beta-gallium oxide, S substituting for O next to the O vacancy, at O sites with 3 Ga neighbors (average 1.91 Å) and 4 Ga neighbors (average 2.01 Å), spin moment 0 μB in the +2 charge state and 1 μB in the +1 charge state, with the +1 charge state in a metastable structure / HSE06 + one-dimensional multiphonon theory (remark: one charge is never the lowest (negative U); from an extrapolated curve; near or past the s-wave limit, so it only shows fast capture; such values missed their lab check badly, and real capture can be far faster) / direct multiphonon electron capture cross-section at 300 K, charge state +2 5.4e-14 cm² / direct multiphonon electron capture cross-section at 450 K, charge state +2 1.2e-13 cm² / direct multiphonon rate coefficient for electron capture at T = 300 K into the defect with initial charge q = +2 1.2e-06 cm³/s / E_a of the electron capture cross section around 300 K, defect initially in charge state +2 0.06 eV
3C-SiC (F-43m), Fe on Si's site, net spin 3 μB at charge +1 and 4 μB at charge 0 / HSE06 + one-dimensional multiphonon theory (remark: from an extrapolated curve; other routes probably dominate; such values missed their lab check badly, and real capture can be far faster) / direct multiphonon electron capture cross-section at 300 K, charge state +1 3.4e-22 cm² / direct multiphonon electron capture cross-section at 150 K, charge state +1 2.9e-22 cm² / direct multiphonon electron capture cross-section at 450 K, charge state +1 8.4e-22 cm² / direct multiphonon rate coefficient for electron capture at T = 300 K into the defect with initial charge q = +1 7e-15 cm³/s / E_a of the electron capture cross section around 300 K, defect initially in charge state +1 0.04 eV
c-indium oxide, Ti substituting for In next to the In vacancy, at In sites with 6 O neighbors (average 2.18 Å) and 6 O neighbors (average 2.19 Å), spin moment 1 μB in the -1 charge state and 0 μB in the -2 charge state, with the -1 charge state in a metastable structure / HISS + one-dimensional multiphonon theory with HSE06 coupling (remark: one charge is never the lowest (negative U); such values missed their lab check badly, and real capture can be far faster) / direct multiphonon electron capture cross-section at 300 K, charge state -1 1.8e-17 cm²
α-Al2O3 (R-3c), La on Al's site next to a vacancy of O, net spin 1 μB at charge +1 and 0 μB at charge 0 / r2SCAN + one-dimensional multiphonon theory with HSE06 coupling (remark: other routes probably dominate; such values missed their lab check badly, and real capture can be far faster) / direct multiphonon electron capture cross-section at 300 K, charge state +1 5.5e-18 cm²
wurtzite zinc oxide, Au substituting for Zn, net spin moment: 1 μB for charge 0, 0 μB for charge -1 / r2SCAN + one-dimensional multiphonon theory with HSE06 coupling (remark: from an extrapolated curve; other routes probably dominate; near or past the s-wave limit, so it only shows fast capture; depends on where the coupling is taken; such values missed their lab check badly, and real capture can be far faster) / direct nonradiative multiphonon hole capture cross section at T = 300 K, initial charge state -1 1.1e-13 cm²
wurtzite aluminum nitride (P63mc, No. 186), Mg substituting for Al next to the Al vacancy, total spin moment of 2 μB in the +2 charge state and 1 μB in the +1 charge state, with a metastable structure in the +1 charge state / r2SCAN + one-dimensional multiphonon theory with HSE06 coupling (remark: the same atoms are lower as another defect; one charge is never the lowest (negative U); such values missed their lab check badly, and real capture can be far faster) / direct nonradiative multiphonon hole capture cross section at T = 300 K, initial charge state +1 1.3e-18 cm²
ordered Hf0.5Zr0.5O2 (Pc, No. 7), Cr substituting for Hf, net spin moment: 3 μB for charge -1, 4 μB for charge -2 / r2SCAN + one-dimensional multiphonon theory with HSE06 coupling (remark: from an extrapolated curve; such values missed their lab check badly, and real capture can be far faster) / direct multiphonon electron capture cross-section at 300 K, charge state -1 2.6e-17 cm²
monoclinic HfO2 (P21/c), S on O's site next to a vacancy of O, on the O site with 3 Hf neighbours at a mean 2.08 Å and the O site with 3 Hf neighbours at a mean 2.08 Å, net spin 1 μB at charge +1 and 0 μB at charge 0, in a metastable form at charge 0 / HSE06 + one-dimensional multiphonon theory (remark: other routes probably dominate; depends on where the coupling is taken; such values missed their lab check badly, and real capture can be far faster) / direct multiphonon electron capture cross-section at 300 K, charge state +1 2.7e-18 cm² / direct multiphonon electron capture cross-section at 150 K, charge state +1 3.8e-18 cm² / direct multiphonon electron capture cross-section at 450 K, charge state +1 2.3e-18 cm² / direct multiphonon rate coefficient for electron capture at T = 300 K into the defect with initial charge q = +1 2.5e-11 cm³/s / E_a of the electron capture cross section around 300 K, defect initially in charge state +1 -0.01 eV
IGZO (InGaZnO4) (P2/m, No. 10), W substituting for In next to the Zn vacancy, cations ordered, In site, first shell of 6 O with mean distance 2.19 Å, m_tot = 0 μB at q = +1 and 1 μB at q = 0 / HISS + one-dimensional multiphonon theory with HSE06 coupling (remark: other routes probably dominate; such values missed their lab check badly, and real capture can be far faster) / direct multiphonon electron capture cross-section at 300 K, charge state +1 1.4e-14 cm²
c-silicon, Si interstitial, net spin moment: 0 μB for charge +2, 1 μB for charge +1 / HISS + one-dimensional multiphonon theory with HSE06 coupling (remark: one charge is never the lowest (negative U); from an extrapolated curve; such values missed their lab check badly, and real capture can be far faster) / direct multiphonon electron capture cross-section at 300 K, charge state +2 3.7e-14 cm²
cubic Y2O3 (Ia-3), Fe on Y's site, on the Y site with 6 O neighbours at a mean 2.28 Å, net spin 5 μB at charge 0 and 4 μB at charge -1 / HSE06 + one-dimensional multiphonon theory (remark: such values missed their lab check badly, and real capture can be far faster) / direct multiphonon electron capture cross-section at 300 K, charge state 0 3.8e-18 cm² / direct multiphonon electron capture cross-section at 150 K, charge state 0 2.2e-18 cm² / direct multiphonon electron capture cross-section at 450 K, charge state 0 8.8e-18 cm² / direct multiphonon rate coefficient for electron capture at T = 300 K into the defect with initial charge q = 0 6.2e-11 cm³/s / E_a of the electron capture cross section around 300 K, defect initially in charge state 0 0.04 eV
α-quartz silica, S substituting for O next to Sn substituting for Si, net spin moment: 0 μB for charge 0, 1 μB for charge -1 / HSE06 + one-dimensional multiphonon theory (remark: one vibration describes it poorly; near or past the s-wave limit, so it only shows fast capture; such values missed their lab check badly, and real capture can be far faster) / direct multiphonon electron capture cross-section at 300 K, charge state 0 2e-13 cm² / direct multiphonon electron capture cross-section at 150 K, charge state 0 2.9e-13 cm² / direct multiphonon electron capture cross-section at 450 K, charge state 0 1.5e-13 cm² / direct multiphonon rate coefficient for electron capture at T = 300 K into the defect with initial charge q = 0 3.3e-06 cm³/s / E_a of the electron capture cross section around 300 K, defect initially in charge state 0 -0.02 eV
wurtzite gallium nitride, Mg substituting for Ga next to the Ga vacancy, total spin moment of 0 μB in the 0 charge state and 1 μB in the -1 charge state, with a metastable structure in the -1 charge state / DD-r2SCAN + one-dimensional multiphonon theory with HSE06 coupling (remark: a lower electronic state was found; such values missed their lab check badly, and real capture can be far faster) / direct multiphonon electron capture cross-section at 300 K, charge state 0 1.5e-16 cm²
zinc-blende CdTe (F-43m), Ti on Cd's site, net spin 1 μB at charge +1 and 2 μB at charge 0 / r2SCAN + one-dimensional multiphonon theory with HSE06 coupling (remark: other routes probably dominate; such values missed their lab check badly, and real capture can be far faster) / direct multiphonon electron capture cross-section at 300 K, charge state +1 1.1e-17 cm²
zinc blende Si0.5Ge0.5 (F-43m, No. 216), P substituting for Ge next to the Ge vacancy, atomically ordered alloy, net magnetization 1 μB/cell (q = 0), 0 μB/cell (q = -1) / HISS + one-dimensional multiphonon theory with HSE06 coupling (remark: the same atoms are lower as another defect; it has rearranged away from the named sites; a lower electronic state was found; the carrier changes its orbital on the way; one vibration describes it poorly; from an extrapolated curve; other routes probably dominate; such values missed their lab check badly, and real capture can be far faster) / direct nonradiative multiphonon hole capture cross section at T = 300 K, initial charge state -1 1.5e-17 cm²
rhombohedral lanthanum aluminate, Sb substituting for Al, net spin moment: 1 μB for charge +1, 0 μB for charge 0 / DD-r2SCAN + one-dimensional multiphonon theory with HSE06 coupling (remark: one charge is never the lowest (negative U); other routes probably dominate; such values missed their lab check badly, and real capture can be far faster) / direct multiphonon electron capture cross-section at 300 K, charge state +1 2.3e-17 cm²
monoclinic ZrO2 (P21/c), Ir on Zr's site, net spin 1 μB at charge -4 and 0 μB at charge -5 / HISS + one-dimensional multiphonon theory with HSE06 coupling (remark: it has rearranged away from the named sites; one charge is never the lowest (negative U); other routes probably dominate; the repulsion is overstated; such values missed their lab check badly, and real capture can be far faster) / direct multiphonon electron capture cross-section at 300 K, charge state -4 5.2e-23 cm²
zinc blende gallium arsenide, O substituting for As next to the Ga vacancy, net spin moment: 2 μB for charge 0, 1 μB for charge -1 / HSE06 + one-dimensional multiphonon theory (remark: from an extrapolated curve; near or past the s-wave limit, so it only shows fast capture; such values missed their lab check badly, and real capture can be far faster) / direct nonradiative multiphonon hole capture cross section at T = 300 K, initial charge state -1 2.9e-13 cm² / direct nonradiative multiphonon hole capture cross section at T = 150 K, initial charge state -1 7.2e-13 cm² / direct nonradiative multiphonon hole capture cross section at T = 450 K, initial charge state -1 1.7e-13 cm² / hole capture coefficient C_p at 300 K by direct multiphonon capture, initial charge state -1 4.5e-06 cm³/s / thermal activation energy of σ_p near 300 K, hole capture by the defect in charge state -1 -0.03 eV
cubic boron arsenide, interstitial H, net spin moment: 0 μB for charge +1, 1 μB for charge 0 / HISS + one-dimensional multiphonon theory with HSE06 coupling (remark: other routes probably dominate; such values missed their lab check badly, and real capture can be far faster) / direct nonradiative multiphonon hole capture cross section at T = 300 K, initial charge state 0 4.2e-21 cm²
α-quartz GeO2 (P3121), F on O's site, net spin 1 μB at charge 0 and 0 μB at charge -1, in a metastable form at charge 0 / r2SCAN + one-dimensional multiphonon theory with HSE06 coupling (remark: one charge is never the lowest (negative U); it has rearranged away from the named sites; the carrier moves to other atoms on the way, and a lower barrier may exist; one vibration describes it poorly; other routes probably dominate; near or past the s-wave limit, so it only shows fast capture; depends on where the coupling is taken; such values missed their lab check badly, and real capture can be far faster) / direct nonradiative multiphonon hole capture cross section at T = 300 K, initial charge state -1 7.5e-15 cm²